Calculated properties

r²SCAN predicts that GaB2As2P (space group Amm2) (remark: doubtful: it includes the strain energy of another functional's geometry) has an enthalpy of formation of 0.25 eV atom⁻¹.